Calculated properties

With rev-vdW-DF2, we obtain for the reaction Ir(CH2CHCH2)(CO)3* → Ir(CO)3* + CH2CHCH2* on Ir(211) precovered with 5.5 H per nm² (1.82 nm² cell) (remark: the barrier may be far too high, as the path may not begin at the reactant's lowest pose) an Ir-C bond length in the transition state (breaking bond) of 2.59 angstrom, an absolute value of the transition-state imaginary frequency, frozen slab of 132 cm⁻¹, a net atomic Bader charges summed over the adsorbate in the transition state of -0.38 e and a ZPE difference between transition state and initial state of -0.03 eV.